According to LDA, B1-phase Al0.75Sc0.25N with Ca occupying 4.17% and Zr occupying 4.17% of cation sites (relaxed lattice parameters and positions (zero stress), one Al32Sc12Zr2Ca2N48 SQS, no configurational averaging) (remark: the same calculation in r2SCAN+rVV10 missed its lab check) has an energy relative to the wurtzite phase of 47.6 meV per formula unit.
At the ωB97M-V//r2SCAN+rVV10 level, the reaction N-H* + Ru(EtCp)2 → N-Ru(EtCp)* + EtCpH (Ru(EtCp)2 = bis(ethylcyclopentadienyl)ruthenium) at a full inhibitor layer of acetic acid (bound by AcOH + NH2* → C2H3O2* + NH3; 4.3 per nm²), less one molecule per cell, on amorphous Si3N4 with 4.3×10¹⁴ cm⁻² NH2 and 4.3×10¹⁴ cm⁻² NH (supercell area of 1.16 nm²) (remark: not checked against measurements; its edge-sharing tetrahedra may be unusually reactive; one patch of a glass that a learned potential made; the separated products may be too high; the slab has a lower form) shows a reaction energy (from the separated reactants to the separated products) of 2.79 eV.
According to scalar-relativistic r2SCAN, an isolated system of one neutral manganese atom and one neutral technetium atom (pair potential normalized to the Coulomb repulsion of the bare nuclei, lowest electronic state obtained) (remark: not checked against measurements) has a screening function (0.6 Å apart) of 0.0378, a screening function (0.7 Å apart) of 0.0239 and a screening function (0.8 Å apart) of 0.0151.
According to ωB97M-V//ωB97X-D3(BJ), gaseous GaCl(NH3) (name: amminechlorogallium) has a ground-state spin multiplicity of 1.
At the PBE0-D3(BJ)//ωB97M-V level, the gas-phase reaction Ga(acac) + H2O → Ga(OH) + Hacac (acac: acetylacetonato) (remark: not checked against measurements; the saddle lies below the separated products; the barrier from the reactants' complex may be much higher) shows an activation enthalpy at 298 K (one step, from separated reactants) of 8.2 kJ/mol.
At the r²SCAN level, a B vacancy defect next to a H interstitial (Vac_B–H_i) in c-boron nitride (charge 0, C3v symmetry, atom: the defect's H, with 1 N as neighbours) shows a single-atom (Einstein) wavenumber (stiffest axis, with all other atoms held) of 3195 cm-1, a single-atom (Einstein) wavenumber (middle axis, with all other atoms held) of 1201 cm-1 and a single-atom (Einstein) wavenumber (softest axis, with all other atoms held) of 1183 cm-1.
At the RPBE//rev-vdW-DF2 level, cleavage of chlorine from surface-bound SiH2Cl, with SiH2 and Cl both staying adsorbed, on NbSi2(10-12) terminated by silicon (remark: not checked against measurements) shows a reaction energy (each species adsorbed separately) of -0.47 eV.
At the r²SCAN level, Cu at the Rh(111)/α-quartz SiO2(0001) coincidence interface with O-terminated SiO2 (area per solute 0.81 nm², supercell with 13:4 surface cells, rotation angle 13.9°, in-plane strains in SiO2 of -1.5% and -1.5%) (remark: not checked against measurements; an idealized interface, with no sites tried inside the SiO2; the host has moments that may be an artifact; the fracture surfaces are metastable; the bare oxygen-rich face may have a lower form) shows a free-surface segregation energy from a substitutional site in bulk Rh (negative if bound) (solute on the Rh fracture surface) of -1.08 eV.